FeNi5 [No. 10] | r²SCAN | V/N: 10.7 Å³ per atom
Mg2Rh3W [No. 123], neutral magnesium monovacancy (V_Mg), 24-site supercell | optB86b-vdW | electronic density of states near the Fermi level (within about 0.4 eV): 0.719 states/eV per atom